When the ordered LaP0.8As0.2(100) surface [Immm] (slab thickness = 8.5 Å) is calculated with hybrid DFT (HSE06), the valence band maximum below the vacuum level is 3.66 eV.
We ran DFT (LDA) on a sheet of Al2Se5 [C2/m] (4 layers) and found that its valence band maximum below the vacuum level is 5.43 eV.
We ran hybrid DFT (HSE06) on the BiSrO2Br(010) surface [P21/m] (slab thickness = 4.2 Å) and found that its valence band maximum below the vacuum level is 6.77 eV.
We ran vdW-DF3-opt2 on the α-vanadia(100) surface [Pmmn] (slab thickness = 3.5 Å) and found that its valence band maximum below the vacuum level is 7.87 eV.
When the Hg2CdSeO6(100) surface [P-1] (slab thickness = 11.9 Å) is calculated with DFT (r2SCAN), the valence band maximum below the vacuum level is 7.18 eV.
When the (010) surface of La2OS2 [Cmc21] (7.6 Å film) is calculated with PBEsol+D3, the valence band maximum below the vacuum level is 4.50 eV.
We ran r2SCAN+D3(BJ)+SOC on the InBa2O3Cl(100) surface [P4/nmm] (slab thickness = 10.5 Å) and found that its valence band maximum below the vacuum level is 4.65 eV.
When the ZrNaRb2OF5(100) surface [I4mm] (slab thickness = 12.3 Å) is calculated with DFT (r2SCAN), the valence band maximum below the vacuum level is 6.51 eV.
When the ordered K1.5Na1.5Bi(11-20) surface [P3m1] (slab thickness = 14.1 Å) is calculated with DFT (LDA), the valence band maximum below the vacuum level is 2.90 eV.
When the Zn2CdS3(11-20) surface [R3m] (slab thickness = 5.8 Å) is calculated with vdW-DF2, the valence band maximum below the vacuum level is 6.42 eV.
We ran HISS on the ordered In0.4Al0.6N(100) surface [C2] (slab thickness = 7.3 Å) and found that its valence band maximum below the vacuum level is 4.78 eV.
When the ordered In0.2Ga0.4Al0.4Sb(010) surface [Cm] (slab thickness = 6.6 Å) is calculated with hybrid DFT (HSE06), the valence band maximum below the vacuum level is 5.10 eV.
We ran DFT (r2SCAN) on the tetragonal double perovskite barium yttrium tantalate(100) surface (slab thickness = 8.9 Å) and found that its valence band maximum below the vacuum level is 5.76 eV.
When the (010) surface of GaAlPSb [Cm] (4.1 Å film) is calculated with DFT-PBEsol, the valence band maximum below the vacuum level is 5.41 eV.
We ran PBEsol+D3(BJ) on a 2D sheet of CdPb2I6 [P-31m] (1 ML) and found that its valence band maximum below the vacuum level is 6.32 eV.
We ran DFT (r2SCAN) on the (001) surface of CsAuSe3 [C2/c] (10.6 Å film) and found that its valence band maximum below the vacuum level is 5.18 eV.
We ran r2SCAN+rVV10+SOC on a 2D sheet of 14H-lead diiodide [P3m1] (1 ML) and found that its valence band maximum below the vacuum level is 6.46 eV.
We ran HISS+SOC on the SnCoY(100) surface [Pnma] (slab thickness = 3.6 Å) (remark: doubtful: this k-mesh is coarse for a metal) and found that its valence band maximum below the vacuum level is 3.77 eV.
When the Sr2OTe(100) surface [Cmcm] (slab thickness = 10.6 Å) is calculated with DFT-PBEsol, the valence band maximum below the vacuum level is 3.56 eV.
We ran DFT-PBEsol on the tetragonal zircon bismuth orthovanadate(100) surface (slab thickness = 11.0 Å) and found that its valence band maximum below the vacuum level is 7.44 eV.
When the RuSr2H6(111) surface [Fm-3m] (slab thickness = 13.0 Å) is calculated with DFT (r2SCAN), the valence band maximum below the vacuum level is 3.39 eV.
We ran DFT (LDA) on a 2D sheet of SnPdSe4 [P2/m] (thickness of 3 layers) and found that its valence band maximum below the vacuum level is 5.55 eV.
We ran DFT-PBEsol on the Sr2BaO3(100) surface [Immm] (slab thickness = 7.4 Å) and found that its valence band maximum below the vacuum level is 3.01 eV.
We ran r2SCAN+rVV10 on a sheet of Ga2TeSe [Pnma] (1 layer) and found that its valence band maximum below the vacuum level is 5.73 eV.